Simulation summary

With HSE06 ΔSCF on r2SCAN+rVV10 geometries, we obtain for a C atom (in C4H12NSi; bonded to N and 3 C) of the adsorbed product of the step O-H* + SiH2(NHtBu)2 → O-SiH2(NHtBu)* + tBuNH2 on α-cristobalite SiO2(101) with 4.9 Q³ silanols/nm² (0.61 nm⁻² coverage) (remark: not checked against measurements; the product may have lower forms) a core-level C 1s binding-energy shift (relative to C bonded to N and 3 C in gaseous SiH2(NHtBu)2) of 0.30 eV.